At the r²SCAN+rVV10 on a learned potential's paths level, lithium interstitial migration in Br4 Cd1 Li1 Na1 (Imma, orthorhombic) (ion charge: 1, path: the easiest that leads in all three directions) shows a migration barrier in all three directions of 0.52 eV. According to r²SCAN+rVV10 on a learned potential's paths, bismuth vacancy migration in Ba2 Bi3 (Immm, orthorhombic) (path: the easiest that leads in all three directions) has a migration barrier in all three directions of 1.91 eV. At the r²SCAN on a learned potential's paths level, strontium vacancy migration in N5 Nb1 Sr5 (Pbcm, orthorhombic) (ion charge: 2, path: the easiest that leads in all three directions) shows a migration barrier in all three directions of 1.28 eV. According to r²SCAN on a learned potential's paths, barium vacancy migration in Au2 Ba1 P4 (Fddd, orthorhombic) (ion charge: 2, path: the easiest that leads in all three directions) has a migration barrier in all three directions of 3.05 eV.